At the DFT (r2SCAN) level, neutral Ir(W) in W2IrCo [P4/mmm] (32 atoms/cell) shows a mean outward shift of the defect site's first shell of neighbours of -0.017 Å and a largest shift of a host atom of 0.040 Å.
At the DFT (r2SCAN) level, a neutral Zn-on-Cd antisite (site 1 of 2) in Cd3ZnO4 [Cmmm] (32-atom cell) shows a mean outward shift of the defect site's first shell of neighbours of -0.150 Å and a largest shift of a host atom of 0.272 Å.
At the DFT (r2SCAN) level, a neutral Ba vacancy in Ba2Sr7 [P-3m1] (36-atom cell) shows a mean outward shift of the defect site's first shell of neighbours of -0.205 Å and a largest shift of a host atom of 0.243 Å.
According to DFT (r2SCAN), a neutral S vacancy in Zn4STe3 [R3m] (32-atom cell) has a mean outward shift of the defect site's first shell of neighbours of 0.044 Å and a largest shift of a host atom of 0.731 Å.